Mg4N2HF (Imma) by LC-ωPBE (remark: doubtful: it includes the strain energy of another functional's geometry) → alloy formation enthalpy from the Fd3̄m parent compounds Mg₂NF and Mg₂NH 3.566 meV atom⁻¹